r²SCAN gives the N self-interstitial (N_i) in monoclinic Sc2Ti2N3 (space group C2/m) a N–host binding energy for a single guest atom of 3.24 eV, a volume change on inserting one N atom of -2.4 Å^3 and a total magnetic moment of the cell with one extra N atom relative to the pristine cell of 0.00 μ_B.
r²SCAN predicts that an interstitial N atom (N_i) in orthorhombic Nb3C (space group Pmmn) has a N–host binding energy for a single guest atom of 1.91 eV, a volume change on inserting one N atom of 5.2 Å^3 and a total magnetic moment of the cell with one extra N atom relative to the pristine cell of 0.00 μ_B.